| compound | symmetry | system | method | result |
|---|---|---|---|---|
| romarchite (SnO) | - | Tl_Sn center, 25% Tl doping | r²SCAN+rVV10 | density of states within about 0.4 eV of the Fermi level 0.158 states/eV per atom |
| Mg2Rh5GaB2 | P4/mbm, no. 127 | Cd_Ga center, 1-in-4 replacement | DFT (LDA) | density of states within about 0.4 eV of the Fermi level 0.314 states/eV per atom |
| RuNi7 | Fm-3m, no. 225 | Mn_Ru center, 1-in-4 replacement | r²SCAN+rVV10 | density of states within about 0.4 eV of the Fermi level 0.997 states/eV per atom; spin polarisation near the Fermi level -60.97 %; net spin moment of the cell 29.91 μB; largest spin moment on one atom 3.629 μB |
| Mg5In6Al | Immm, no. 71 | Al_Mg⁰ center (site 3 of 3), supercell size: 36 atoms | DFT-HSE06 | density of states within about 0.4 eV of the Fermi level 0.359 states/eV per atom |